Calculated properties

[r2SCAN+rVV10] vacuum-separated HfO2 (111) slab containing 5 cation layers and constructed from the monoclinic structure (space group P21/c), surface loading of 4 HF for every 49 Å² of each face (remark: not checked against measurements): surface stress along the cell's 7.26 Å edge (positive if tensile) = -1.35 N/m, surface stress perpendicular to the cell's 7.26 Å edge (positive if tensile) = -0.36 N/m, magnitude of the shear surface stress along the cell's 7.26 Å edge = 0.11 N/m